## TaNiAs [Pnma]
r2SCAN meta-GGA results
absorptive part ε_2 of the interband dielectric function averaged from 800 to 2500 nm: 42

## La₂Ni₄Ge₃Sb [P4mm]
r2SCAN meta-GGA results
absorptive part ε_2 of the interband dielectric function averaged from 800 to 2500 nm: 19